1. Nb2CuCS2 in P3m1, (11-20) surface, 6.6 Å film: LDA (remark: doubtful: it includes the strain energy of another functional's geometry) surface energy 1.8 J/m²
2. Sn₂Ge₃SeTe₄ in Imm2, #44, (100) slab, 6.3 Å thin film: r2SCAN surface energy 0.5 J/m²
3. Cd4ZnS5 in Imm2, (100) surface, 8.1 Å film: PBEsol+D3(BJ) (remark: doubtful: it includes the strain energy of another functional's geometry) surface energy 0.7 J/m²
4. Mg₂CdZnO₄ in P3m1, #156, (112̄0) slab, 8.3 Å thin film: r²SCAN+D3(BJ) (remark: doubtful: it includes the strain energy of another functional's geometry) surface energy 1.3 J/m²
5. Pd4Te in P-421c, (110) surface, 15.2 Å film: PBEsol surface energy 0.8 J/m²
6. CrRu₅Si₄ in P4/mmm, #123, (110) slab, 8.2 Å thin film: PBEsol (remark: not the ground state) surface energy 2.1 J/m²
7. Zr₃C₂ in R3̄m, #166, (112̄0) slab, 9.9 Å thin film: r2SCAN surface energy 2.7 J/m²
8. Hf₂TaSi₂ in P4/mbm, #127, (100) slab, 16.9 Å thin film: PBEsol surface energy 2.9 J/m²
9. AgPbSeF in P4/nmm, (101) surface, 11.2 Å film: PET-MAD-S 1.6 (machine-learned potential) surface energy 0.5 J/m²
10. Hf2ZrCoCu2Al3 in Amm2, (010) surface, 5.6 Å film: PET-OMat-S (machine-learned potential) surface energy 1.9 J/m²
11. BeHgS₂ in Pna2₁, #33, (100) slab, 6.4 Å thin film: PBEsol surface energy 0.4 J/m²
12. ZrNi₂Si₂ in I4/mmm, #139, (100) slab, 9.3 Å thin film: r²SCAN+rVV10 surface energy 2.7 J/m²
13. BaIr4Ge6 in I-42m, (001) surface, 9.0 Å film: r²SCAN-L (remark: doubtful: it includes the strain energy of another functional's geometry) surface energy 0.9 J/m²
14. Mn₂NiAl₃ in P4/mmm, #123, (110) slab, 3.9 Å thin film: r2SCAN surface energy 1.7 J/m²
15. Mg2CdZn2Se5 in Imm2, (100) surface, 6.2 Å film: N12 (remark: doubtful: it includes the strain energy of another functional's geometry) surface energy 0.3 J/m²
16. PbTi₂O₅ in Pmmn, #59, (100) slab, 7.4 Å thin film: r2SCAN surface energy 0.7 J/m²